Computed values

| compound | case | theory | remark | result |
|---|---|---|---|---|
| otherwise H-covered 4H-SiC(000-1) with bilayer steps | reaction SiH2Cl* + H* → SiH2* + HCl(g) (elimination from an adsorbed fragment; the group's Cl leaves with the other site's H, and its Si atom bonds to that site) at an atom of a step's edge and the lower terrace's nearest (Si-SiH2Cl and C-H), 2.62 nm² cell | transition-state theory on ωB97M-V//r2SCAN+rVV10 | not checked against measurements | log10 of the rate constant of crossing the barrier in s⁻¹ (1100 °C) 1.9; log10 of the rate constant of crossing the barrier in s⁻¹ (1350 °C) 3.6; log10 of the rate constant of crossing the barrier in s⁻¹ (1600 °C) 4.9 |
| hydroxylated m-HfO2(-111), OH_t = 2.3 nm⁻² and OH_br = 2.3 nm⁻² (t = terminal, br = bridging) | reaction Mo(CO)6 → Mo(CO)5* + CO (neutral ligand's displacement), 1.31 nm² supercell | transition-state theory on r2SCAN+rVV10 | not checked against measurements; a more strongly bound state lies off this path; the barrier may be largely the molecule's release from another site | log10 of the rate constant of crossing the barrier in s⁻¹ (from the adsorbed state, 100 °C) -2.6; log10 of the rate constant of crossing the barrier in s⁻¹ (from the adsorbed state, 200 °C) 0.6; log10 of the rate constant of crossing the barrier in s⁻¹ (from the adsorbed state, 300 °C) 2.8; log10 of the rate constant of crossing the barrier in s⁻¹ (from the adsorbed state, 400 °C) 4.3 |
| α-cristobalite SiO2(101) with 4.9 single silanols per nm² | reaction O-AlMe(OiPr)* + O3 → O-Al(OiPr)(CH2-OOOH)* (oxidant's insertion; following O-H* + AlMe2(OiPr) → O-AlMe(OiPr)* + CH4; the grafted Al is bonded to one O and one OH of the surface), 1.63 nm² cell | transition-state theory on rev-vdW-DF2//r2SCAN+rVV10 | not checked against measurements; one determinant describes ozone poorly | log10 of the rate constant of crossing the barrier in s⁻¹ (from the adsorbed state, 300 °C) 6.2; log10 of the rate constant of crossing the barrier in s⁻¹ (from the adsorbed state, 400 °C) 7.0 |
| β-Si3N4(0001) terminated with 6.0 NH2 and 6.0 NH groups per nm² | reaction N-H* + Si2Cl6 → N-SiCl3* + SiHCl3 (first ligand exchange; SiCl3 = trichlorosilyl), 1.50 nm² supercell | transition-state theory on rev-vdW-DF2//r2SCAN+rVV10 | r2SCAN+rVV10 missed its lab check on barriers; a higher saddle may lie on the way; other bonds change too | log10 of the rate constant of crossing the barrier in s⁻¹ (from the adsorbed state, 100 °C) -1.2; log10 of the rate constant of crossing the barrier in s⁻¹ (from the adsorbed state, 200 °C) 1.9; log10 of the rate constant of crossing the barrier in s⁻¹ (from the adsorbed state, 300 °C) 4.0; log10 of the rate constant of crossing the barrier in s⁻¹ (from the adsorbed state, 400 °C) 5.4 |
| otherwise H-saturated Si(001)(2×1) | reaction Ge2H6(g) → GeH3* + GeH3* (dissociative adsorption) at the two atoms of one dimer (bare Ge and bare Ge), 2.36 nm² supercell | transition-state theory on r2SCAN+rVV10 | this method missed its lab check on barriers | log10 of the rate constant of crossing the barrier in s⁻¹ (from the adsorbed state, 800 °C) 9.2; log10 of the rate constant of crossing the barrier in s⁻¹ (from the adsorbed state, 1000 °C) 9.6 |
| otherwise H-terminated Si(110) | reaction SiCl3* + H* → SiCl2* + HCl(g) (elimination from an adsorbed fragment; the group's Cl leaves with the other site's H, and its Si atom bonds to that site) at two bonded surface atoms (Si-SiCl3 and Si-H), cell area 1.25 nm² | transition-state theory on RPBE//r2SCAN+rVV10 | not checked against measurements | log10 of the rate constant of crossing the barrier in s⁻¹ (400 °C) -6.9; log10 of the rate constant of crossing the barrier in s⁻¹ (600 °C) -2.1; log10 of the rate constant of crossing the barrier in s⁻¹ (800 °C) 0.8; log10 of the rate constant of crossing the barrier in s⁻¹ (1000 °C) 2.9 |
| GaN (10-10) surface, NH2:Ga = 1:1 and H:N = 1:1 in the top layer, NH2 on Ga and H on N | reaction N-H* + Hf(NMe2)4 → N-Hf(NMe2)3* + HNMe2 (first ligand exchange), 0.99 nm² supercell | transition-state theory on HSE06-D3(BJ)//r2SCAN+rVV10 | r2SCAN+rVV10 missed its lab check on barriers | log10 of the rate constant of crossing the barrier in s⁻¹ (from the adsorbed state, 100 °C) 4.6; log10 of the rate constant of crossing the barrier in s⁻¹ (from the adsorbed state, 200 °C) 6.1; log10 of the rate constant of crossing the barrier in s⁻¹ (from the adsorbed state, 300 °C) 7.2; log10 of the rate constant of crossing the barrier in s⁻¹ (from the adsorbed state, 400 °C) 7.9 |
| W(110) with 3.5×10¹⁴ F/cm² on its terrace | etch step *WOF + *F → WOF2(g) (the W is an adatom, and takes F from the terrace), 1.13 nm² supercell | transition-state theory on r2SCAN+rVV10 | not checked against measurements; the products lie above the transition state | log10 of the rate constant of crossing the barrier in s⁻¹ (25 °C) 0.4; log10 of the rate constant of crossing the barrier in s⁻¹ (250 °C) 5.8; log10 of the rate constant of crossing the barrier in s⁻¹ (600 °C) 8.6 |
| otherwise H-saturated Ge(001)(2×1) | reaction SiH2* → Si* + H2(g) (elimination from an adsorbed fragment; the group's H leaves with one of its own H atoms) bridging neighbouring atoms of two dimers in one row (Ge and Ge), 2.56 nm² supercell | transition-state theory on r2SCAN+rVV10 | not checked against measurements | log10 of the rate constant of crossing the barrier in s⁻¹ (300 °C) -3.0; log10 of the rate constant of crossing the barrier in s⁻¹ (400 °C) -0.5; log10 of the rate constant of crossing the barrier in s⁻¹ (500 °C) 1.3 |
| clean Si(001)-2×1 | reaction PH3(g) → PH2* + H* (dissociative adsorption; PH2 goes to the Si atom and H to the Sn atom) at the two atoms of one dimer (bare Si and bare Sn), 2.36 nm² cell | transition-state theory on rev-vdW-DF2//r2SCAN+rVV10 | r2SCAN+rVV10 missed its lab check on barriers | log10 of the rate constant of crossing the barrier in s⁻¹ (from the adsorbed state, 800 °C) 7.7; log10 of the rate constant of crossing the barrier in s⁻¹ (from the adsorbed state, 1000 °C) 8.5 |
| TiN(111), with a full layer of NH in the places of the next N | reaction N-H* + InMe3 → N-InMe2* + CH4 (first ligand exchange), 0.93 nm² supercell | transition-state theory on r2SCAN+rVV10 | this method missed its lab check on barriers | log10 of the rate constant of crossing the barrier in s⁻¹ (from the adsorbed state, 100 °C) 3.3; log10 of the rate constant of crossing the barrier in s⁻¹ (from the adsorbed state, 200 °C) 5.3; log10 of the rate constant of crossing the barrier in s⁻¹ (from the adsorbed state, 300 °C) 6.6; log10 of the rate constant of crossing the barrier in s⁻¹ (from the adsorbed state, 400 °C) 7.5 |
| H-terminated Si(001)-(2×1) with one Sb atom in the nearest equivalent surface site not bonded to the reaction site | reaction H* + H* → H2(g) (recombinative desorption) at neighbouring atoms of two dimers in one row (Si-H and Si-H), Sb site unoccupied by H, 2.36 nm² periodic cell | transition-state theory on HSE06-D3(BJ)//r2SCAN+rVV10 | r2SCAN+rVV10 missed its lab check on barriers | log10 of the rate constant of crossing the barrier in s⁻¹ (400 °C) -2.9; log10 of the rate constant of crossing the barrier in s⁻¹ (600 °C) 1.0; log10 of the rate constant of crossing the barrier in s⁻¹ (800 °C) 3.5; log10 of the rate constant of crossing the barrier in s⁻¹ (1000 °C) 5.2 |
| bare Rh(111) | reaction SiH3* → SiH2* + H* (further dissociation; following SiH4 → SiH3* + H*; the grafted Si is bonded to three Rh of the surface), 0.99 nm² cell | transition-state theory on r2SCAN+rVV10 | not checked against measurements; a higher saddle may lie on the way; a ligand had already left the adsorbed group, unlike in the equation; r2SCAN+rVV10's magnetism here may be an artefact; the starting fragment isn't quite the equation's | log10 of the rate constant of crossing the barrier in s⁻¹ (100 °C) 8.4; log10 of the rate constant of crossing the barrier in s⁻¹ (200 °C) 9.5; log10 of the rate constant of crossing the barrier in s⁻¹ (300 °C) 10.3; log10 of the rate constant of crossing the barrier in s⁻¹ (400 °C) 10.8 |
| OH-terminated amorphous InGaZnO4 (6.9 OH/nm²) | reaction O-H* + O-SiCl3* → (O)2SiCl2* + HCl (later ligand exchange; following O-H* + SiCl4 → O-SiCl3* + HCl; the grafted Si is bonded to one O of the surface), 1.16 nm² supercell | transition-state theory on HSE06-D3(BJ)//r2SCAN+rVV10 | r2SCAN+rVV10 missed its lab check on barriers; may be largely strain; one patch of a glass that a learned potential made | log10 of the rate constant of crossing the barrier in s⁻¹ (100 °C) 3.7; log10 of the rate constant of crossing the barrier in s⁻¹ (200 °C) 5.2; log10 of the rate constant of crossing the barrier in s⁻¹ (300 °C) 6.2; log10 of the rate constant of crossing the barrier in s⁻¹ (400 °C) 6.9 |
| NiAl(110) with 1.1 Cl per nm² on its terrace | etch step *NiCl + *Cl → NiCl2(g) (the Ni is an adatom, and takes Cl from the terrace), 0.92 nm² supercell | transition-state theory on r2SCAN+rVV10 | not checked against measurements; the products lie above the transition state; the saddle may be that of another motion | log10 of the rate constant of crossing the barrier in s⁻¹ (25 °C) 8.9; log10 of the rate constant of crossing the barrier in s⁻¹ (250 °C) 10.6; log10 of the rate constant of crossing the barrier in s⁻¹ (600 °C) 11.5 |
| α-Al2O3(0001), hydroxylated, 15.3 bridging OH groups/nm² | reaction O-AlMe2* + O3 → O-AlMe(OOOMe)* (oxidant's insertion; following O-H* + AlMe3 → O-AlMe2* + CH4; the grafted Al is bonded to one O and one OH of the surface), 1.37 nm² supercell | transition-state theory on ωB97M-V//r2SCAN+rVV10 | not checked against measurements; a barrierless path may exist; a lower path may exist; a spin crossing wasn't calculated; its electronic state is in doubt; one determinant describes ozone poorly; the surface has already gained unpaired spins | log10 of the rate constant of crossing the barrier in s⁻¹ (from the adsorbed state, 100 °C) 6.8; log10 of the rate constant of crossing the barrier in s⁻¹ (from the adsorbed state, 200 °C) 7.9; log10 of the rate constant of crossing the barrier in s⁻¹ (from the adsorbed state, 300 °C) 8.6; log10 of the rate constant of crossing the barrier in s⁻¹ (from the adsorbed state, 400 °C) 9.1 |
| five-coordinate site of α-AlF3(01-12) | ligand transfer F* + AlCl(CH3)2 → CH3* + AlFCl(CH3), which hands CH3 to a top Al atom (originally bonded to 5 F), 1.92 nm² supercell | transition-state theory on ωB97M-V//r2SCAN+rVV10 | r2SCAN+rVV10 missed its lab check on barriers; a higher saddle may lie on the way; the products lie above the transition state; the saddle may be that of another motion | log10 of the rate constant of crossing the barrier in s⁻¹ (from the adsorbed state, 150 °C) 2.9; log10 of the rate constant of crossing the barrier in s⁻¹ (from the adsorbed state, 250 °C) 4.5; log10 of the rate constant of crossing the barrier in s⁻¹ (from the adsorbed state, 350 °C) 5.5 |
| amorphous HfOF2 | ligand transfer F* + Hhfac → hfac* + HF, which hands hfac to a top Hf atom (originally bonded to 6 F), 1.39 nm² cell | transition-state theory on ωB97M-V//r2SCAN+rVV10 | r2SCAN+rVV10 missed its lab check on barriers; a higher saddle may lie on the way; one site of one small amorphous model; the barrier may be largely the molecule's release from another site; the products lie above the transition state | log10 of the rate constant of crossing the barrier in s⁻¹ (from the adsorbed state, 150 °C) -4.0; log10 of the rate constant of crossing the barrier in s⁻¹ (from the adsorbed state, 250 °C) -0.9; log10 of the rate constant of crossing the barrier in s⁻¹ (from the adsorbed state, 350 °C) 1.2 |
| clean Si(001)-2×1 whose outermost atomic layer is Sb | reaction Sn (adatom) + Sb (top layer) → Sn (top layer) + Sb (adatom) (an adatom's exchange into the top layer), 2.36 nm² supercell | transition-state theory on RPBE//r2SCAN+rVV10 | not checked against measurements; a spin crossing wasn't calculated; the path was followed in a higher electronic state | log10 of the rate constant of crossing the barrier in s⁻¹ (400 °C) 5.0; log10 of the rate constant of crossing the barrier in s⁻¹ (600 °C) 6.7; log10 of the rate constant of crossing the barrier in s⁻¹ (800 °C) 7.8; log10 of the rate constant of crossing the barrier in s⁻¹ (1000 °C) 8.5 |
| clean Si(001)-2×1, strained by +3.0% in its plane | reaction N (adatom) + Si (top layer) → N (top layer) + Si (adatom) (an adatom's exchange into the top layer), 2.51 nm² cell | transition-state theory on HSE06-D3(BJ)//r2SCAN+rVV10 | not checked against measurements; a bare dimer is flat rather than buckled in some state; its electronic state is in doubt; on this stretched face a flat dimer may be lower | log10 of the rate constant of crossing the barrier in s⁻¹ (400 °C) 3.7; log10 of the rate constant of crossing the barrier in s⁻¹ (600 °C) 5.8; log10 of the rate constant of crossing the barrier in s⁻¹ (800 °C) 7.2; log10 of the rate constant of crossing the barrier in s⁻¹ (1000 °C) 8.1 |